With HSE06 hybrid DFT, we obtain for a Si•(O₂Si) dangling bond near the Si(111)/SiO2 boundary (1.4 Å into the amorphous SiO2 from interface 1, total charge -1, reaction: Si-H + H in a bond of the channel → bare Si + H2) (remark: one path at one site in one model; the bonds that change differ from those named; a lower spin state wasn't relaxed; this method missed its lab check) an energy of the initial state relative to the neutral dangling bond alone, H2 in the gas and an electron at the conduction edge of Si of -0.73 eV, an energy of the transition state relative to the neutral dangling bond alone, H2 in the gas and an electron at the conduction edge of Si of 1.00 eV and an energy of the final state relative to the neutral dangling bond alone, H2 in the gas and an electron at the conduction edge of Si of 0.66 eV.

With PBEsol ΔSCF on r²SCAN+rVV10 geometries, we obtain for a C atom (in C9H21O3Ti; bonded to 3 H and C; one of 6 alike) of the adsorbed product of the step O-H* + Ti(OiPr)4 → O-Ti(OiPr)3* + iPrOH on hydroxylated monoclinic HfO2(-111), with 2.3 terminal OH and 2.3 bridging OH per nm² (coverage 0.76 per nm²) (remark: not checked against measurements; the product may have lower forms) a core-level C 1s binding-energy shift (relative to C bonded to 3 H and C in gaseous Ti(OiPr)4) of -0.38 eV.

With harmonic transition-state theory on r²SCAN+rVV10//rev-vdW-DF2, we obtain for the surface reaction TaBr5* → TaBr4* + Br* on aluminum-terminated Al3Ta(110) precovered with 3.6 CH3CH(CH2)CH3/nm² (supercell area of 1.4 nm²) (remark: the same calculation in rev-vdW-DF2 missed its lab check on clean surfaces' barriers; the layer rearranges into a higher form than its reference, and a lower one may exist; any barrier to entering the layer is left out; may be too fast, as any rise to the separated fragments isn't counted) a decadic logarithm of the reactive sticking coefficient at 300 °C in the absence of blocking by the layer of -4.1.

Calculations on an ordered monolayer of the alcohol C10H5F17O (R-OH → RO* + ½ H2, R = 1H,1H,2H,2H-perfluorodecyl) on adsorbate-free Pt(111) surface (molecules packed at 3.75 per nm², 1 to a cell) with rev-vdW-DF2 (remark: this kind of calculation missed its lab check; such changes were mostly too negative) yield a WF shift vs. uncoated substrate of 0.24 eV.

Calculations on the reaction SiH2Cl* + H* → SiH2* + HCl(g) (elimination from an adsorbed fragment; the group's Cl leaves with the other site's H) at two bonded surface atoms (Si-SiH2Cl and C-H) on (11-20) surface of 4H-SiC with H adsorbed on the remaining sites (cell area 1.07 nm²) with HSE06-D3(BJ)//r²SCAN+rVV10 with a CCSD(T) cluster correction (remark: not checked against measurements; the reference surface relaxed to a lower form) yield an energy barrier of 3.87 eV and a reverse barrier height measured from the adsorbed product state of 1.00 eV.

Calculations on a surface O atom (bonded to 2 Zr, and to Zr of the adsorbate; 0.6 Å below the adsorbate-free surface's top heavy atom; one of 2 alike) beside the adsorbed product of the step O-H* + ZrCp(NMe2)3 → O-Zr(C5H5)(NMe2)2* + HNMe2 on surface-hydroxylated m-ZrO2(001) (7.5 OH_br/nm²) (at a coverage of 0.93/nm²) with HSE06 ΔSCF on r²SCAN+rVV10 geometries (remark: its lab check passed, but had no case like this; the product may have lower forms) yield an O 1s BE (vs. E_vac of the adsorbate-free surface, one-point calibration to experiment) of 534.60 eV and a binding energy offset of the oxygen 1s photoemission peak from the substrate's own peak of -0.44 eV.

Calculations on a surface O atom (bonded to H and 2 Mg, and to Si of the adsorbate; donating an H bond to Cl; 0.3 Å above the adsorbate-free surface's top heavy atom; one of 2 alike) beside reacted SiH2Cl2 (split into SiH2 (on O) and 2 × Cl (with no bond to the surface)) on hydroxylated (111)-oriented MgO slab with 13.1 bridged OH groups per nm² (at a coverage of 1.09/nm²) with r²SCAN+rVV10 (remark: other products may be lower) yield an O–H bond length of 1.09 Å, a distance from O to its nearest bonded Mg neighbour of 2.20 Å, a maximum bond distance r_max(O–Mg) of 2.22 Å, a substrate–adsorbate bond distance d(O–Si) of 1.69 Å and a H-to-acceptor separation in the H bond donated to chlorine of 1.73 Å.

Calculations on a Br atom (bonded to Ti, and to Al of the surface; Br-Ti 2.63 Å, Br-surface Al 2.41 Å) of intact adsorbed TiBr4 on bare alpha-Al2O3 (0001) (at a coverage of 0.73/nm²) with r²SCAN on r²SCAN+rVV10 geometries (remark: partly dissociated, with a bond stretched by over 18%) yield a ground-state Bader charge of Br of -0.66 e, a QTAIM charge of Br in the presence of the core hole, including the hole's charge of 0.04 e and a Bader electrons gained by the adsorbate upon core-hole creation (overestimates the charge transfer) of 0.22.

Calculations on a defect pair of a Hf dopant on a Si site and Na at an interstitial site in quartz (silica) in P3_221 (charge 0, spin 1/2, about C1 symmetry, nucleus: O with 2 Si at 1.61 Å, 3.35 Å from the atom with the most spin) with r²SCAN on HSE06 geometries (remark: this charge is never the stable one) yield a quadrupolar coupling constant χ of oxygen-17 of -5.30 MHz and a site spin magnetisation (Voronoi-cell integration) of 0.045 electrons.

With RPBE//rev-vdW-DF2, we obtain for the reaction Ru(C2H5)Cp(CO)2(g) + 71/8 O2(g) → Ru(s) + 9 CO2(g) + 13/4 H2(g) + 7/4 H2O(g) (remark: this method missed its lab check, putting depositions too far uphill) a ZPE-uncorrected reaction energy (electronic energies only) of -35.84 eV, a free energy of reaction, ΔG_r, at 200 °C and a partial pressure of 1 bar for each gas of -38.25 eV, a free energy of reaction, ΔG_r, at 300 °C and a partial pressure of 1 bar for each gas of -38.69 eV and a free energy of reaction, ΔG_r, at 400 °C and a partial pressure of 1 bar for each gas of -39.13 eV.

With PBEsol ΔSCF on r²SCAN+rVV10 geometries, we obtain for a Cl atom (bonded to Si, and to Mo of the surface; one of 2 alike) of intact adsorbed SiCl2 on bare Mo(110) slab (at a coverage of 0.89/nm²) (remark: not checked against measurements; at best metastable, as a reacted form is lower) a Cl 2p3/2 binding energy shift relative to Cl bonded to Si in gas-phase SiCl2 (work function of the adsorbate-free surface added) of -2.46 eV.

Calculations on a missing Al atom in rhombohedral perovskite lanthanum aluminate (spin state with total moment 3 μB for defect charge +2 and 2 μB for defect charge +1) with HISS + one-dimensional multiphonon theory with HSE06 coupling (remark: the same atoms are lower as another defect; the spin is unsure; such values missed their lab check badly, and real capture can be far faster) yield a direct MPE hole capture cross section at 300 K (initial charge +1) of 2.7e-16 cm².

Calculations on one molybdenum atom adsorbed on a 1T-phase ZrS2 monolayer with GGA-PBEsol (remark: the same calculation in r2SCAN+rVV10 missed its lab check on barriers; assumes that the spin changes freely along the path) yield a hopping diffusion barrier E_hop along the lowest-barrier direction of 1.612 eV.

Calculations on one He atom in amorphous-phase GeSe2 (most favorable site in one cell, center to nearest glass atom 3.35 Å before insertion, shortest contact after insertion 3.37 Å for He–Se) with r²SCAN on r²SCAN+rVV10 geometries (remark: not checked against measurements; a learned potential made the glass) yield a solution energy (relative to the free gas, negative if bound) of 0.02 eV.

With rev-vdW-DF2, we obtain for the reaction WH2Cp2* → WH2(Cp)* + (Cp)* on W(110) (remark: this method missed its lab check; an adsorbate's ring lies on the surface, and has nearly left its metal; the barrier may be too low, as DFT didn't follow the whole path; the barrier may be far too high, as the path may not begin at the reactant's lowest pose; it probably has a faster way to split) a forward barrier E_a,fwd, referenced to the adsorbed reactant of 0.46 eV.

With optB88-vdW//rev-vdW-DF2, we obtain for the reaction Ru(C6H6)(chd)* → Ru(chd)* + C6H6* on Al/Ru-terminated RuAl(110) (chd: 1,3-cyclohexadiene) (remark: the same calculation in rev-vdW-DF2 missed its lab check; the path may rise further; only an estimate, as no saddle converged) a forward barrier E_a,fwd, referenced to the adsorbed reactant of 1.42 eV and an apparent activation barrier, referenced to the gas-phase reactant of 0.33 eV.